Computed values

At the ωB97M(2)//PBE0-D3(BJ) level, the gas-phase reaction MoCpEt(CO)3 → MoCp(CO)3 + Et shows a bond dissociation energy at 298 K (as an enthalpy) of 190.6 kJ mol⁻¹. According to PBE0-D3(BJ), the gas-phase reaction Ti(SH)4 → Ti(SH)3 + SH (remark: not checked against measurements) has a bond dissociation energy at 298 K (as an enthalpy) of 295.2 kJ mol⁻¹ and a ΔS(298 K, 1 bar) for the reaction of 176 J/(mol K). According to PBE0-D3(BJ), the gas-phase reaction RuI2 → RuI + I (remark: not checked against measurements; spin-orbit coupling is treated only roughly) has a bond dissociation energy at 298 K (as an enthalpy) of 270.6 kJ mol⁻¹ and a ΔS(298 K, 1 bar) for the reaction of 123 J/(mol K). At the r2SCAN-D4//PBE0-D3(BJ) level, the gas-phase reaction SnCl3(NH2) → SnCl2(NH2) + Cl shows a bond dissociation energy at 298 K (as an enthalpy) of 339.9 kJ mol⁻¹. According to ωB97M(2)//PBE0-D3(BJ), the gas-phase reaction Sn(CH2tBu)Cl3 → SnCl3 + CH2tBu has a bond dissociation energy at 298 K (as an enthalpy) of 291.3 kJ mol⁻¹. According to r2SCAN-D4//PBE0-D3(BJ), the gas-phase reaction Ag(NEt2) → Ag + NEt2 (remark: not checked against measurements) has a bond dissociation energy at 298 K (as an enthalpy) of 124.1 kJ mol⁻¹. According to ωB97M(2)//PBE0-D3(BJ), the gas-phase reaction Fe(C6H6)(chd) → Fe(C6H6) + chd (chd: 1,3-cyclohexadiene) (remark: not checked against measurements; the functionals disagree widely; far from the other functionals) has a bond dissociation energy at 298 K (as an enthalpy) of 419.3 kJ mol⁻¹. At the r2SCAN-D4//PBE0-D3(BJ) level, the gas-phase reaction Ga(nPr)Cl2 → GaCl2 + nPr (remark: not checked against measurements) shows a bond dissociation energy at 298 K (as an enthalpy) of 276.7 kJ mol⁻¹. At the ωB97M(2)//PBE0-D3(BJ) level, the gas-phase reaction HfCl3(SH) → HfCl3 + SH (remark: not checked against measurements) shows a bond dissociation energy at 298 K (as an enthalpy) of 389.2 kJ mol⁻¹. According to ωB97M(2)//PBE0-D3(BJ), the gas-phase reaction Pt(iPr-amd)2 → Pt(iPr-amd) + iPr-amd (iPr-amd: N,N'-diisopropylacetamidinato) (remark: not checked against measurements) has a bond dissociation energy at 298 K (as an enthalpy) of 467.7 kJ mol⁻¹. At the ωB97M-V//PBE0-D3(BJ) level, the gas-phase reaction Hf(OMe)4(SMe2) → Hf(OMe)4 + Me2S (remark: not checked against measurements) shows a bond dissociation energy at 298 K (as an enthalpy) of 41.8 kJ mol⁻¹, a Gibbs free energy change of the reaction at 298 K and 1 bar of -2 kJ mol⁻¹, a Gibbs free energy change of the reaction at 500 K and 1 bar of -33 kJ mol⁻¹ and a Gibbs free energy change of the reaction at 700 K and 1 bar of -64 kJ mol⁻¹. According to r2SCAN-D4//PBE0-D3(BJ), the gas-phase reaction AuMe3(C2Me2) → AuMe3 + butyne (C2Me2: 2-butyne, butyne: 2-butyne) (remark: this method missed its lab check) has a bond dissociation energy at 298 K (as an enthalpy) of 90.0 kJ mol⁻¹. At the CCSD(T)//PBE0-D3(BJ) level, the gas-phase reaction MnCp(CO)2(CNMe) → MnCp(CO)2 + CNMe (CNMe: methyl isocyanide) (remark: a ground state's spin is unsure) shows a bond dissociation energy at 298 K (as an enthalpy) of 227.5 kJ mol⁻¹. According to ωB97M-V//PBE0-D3(BJ), the gas-phase reaction ZrF(NMe2)3 → Zr(NMe2)3 + F (remark: not checked against measurements) has a bond dissociation energy at 298 K (as an enthalpy) of 664.0 kJ mol⁻¹, a Gibbs free energy change of the reaction at 298 K and 1 bar of 625 kJ mol⁻¹, a Gibbs free energy change of the reaction at 500 K and 1 bar of 597 kJ mol⁻¹ and a Gibbs free energy change of the reaction at 700 K and 1 bar of 569 kJ mol⁻¹. According to ωB97M(2)//PBE0-D3(BJ), the gas-phase reaction TaEt → Ta + Et (remark: spin-orbit coupling is treated only roughly) has a bond dissociation energy at 298 K (as an enthalpy) of 199.2 kJ mol⁻¹. At the r2SCAN-D4//PBE0-D3(BJ) level, the gas-phase reaction In(triaz) → In + triaz (triaz: 1,3-diisopropyltriazenido) (remark: not checked against measurements; spin-orbit coupling is treated only roughly) shows a bond dissociation energy at 298 K (as an enthalpy) of 278.4 kJ mol⁻¹. At the ωB97M-V//PBE0-D3(BJ) in PySCF level, the gas-phase reaction MoO2F2 → MoOF2 + O (remark: not checked against measurements) shows a bond dissociation energy at 298 K (as an enthalpy) of 596.6 kJ mol⁻¹. According to PBE0-D3(BJ), the gas-phase reaction CuCp(PMe3) → CuCp + PMe3 (remark: this method missed its lab check) has a bond dissociation energy at 298 K (as an enthalpy) of 221.7 kJ mol⁻¹ and a ΔS(298 K, 1 bar) for the reaction of 166 J/(mol K). According to PBE0-D3(BJ), the gas-phase reaction SbCl3(NH3) → SbCl3 + NH3 (remark: not checked against measurements) has a bond dissociation energy at 298 K (as an enthalpy) of 42.5 kJ mol⁻¹ and a ΔS(298 K, 1 bar) for the reaction of 121 J/(mol K). According to PBE0-D3(BJ), the gas-phase reaction AlCl2(NH2) → AlCl(NH2) + Cl (remark: not checked against measurements) has a bond dissociation energy at 298 K (as an enthalpy) of 482.8 kJ mol⁻¹ and a ΔS(298 K, 1 bar) for the reaction of 139 J/(mol K). According to PBE0-D3(BJ), the gas-phase reaction Fe(CO)4 → Fe(CO)3 + CO (remark: this method missed its lab check; a ground state's spin is unsure) has a bond dissociation energy at 298 K (as an enthalpy) of 141.5 kJ mol⁻¹ and a ΔS(298 K, 1 bar) for the reaction of 157 J/(mol K). At the PBE0-D3(BJ) level, the gas-phase reaction SeMeCl → SeCl + Me shows a bond dissociation energy at 298 K (as an enthalpy) of 255.8 kJ mol⁻¹ and a ΔS(298 K, 1 bar) for the reaction of 137 J/(mol K). According to PBE0-D3(BJ), the gas-phase reaction AlH2Me → AlH2 + Me (remark: not checked against measurements) has a bond dissociation energy at 298 K (as an enthalpy) of 331.4 kJ mol⁻¹ and a ΔS(298 K, 1 bar) for the reaction of 146 J/(mol K). According to r2SCAN-D4//PBE0-D3(BJ), the gas-phase reaction SeHEt → SeH + Et has a bond dissociation energy at 298 K (as an enthalpy) of 241.7 kJ mol⁻¹.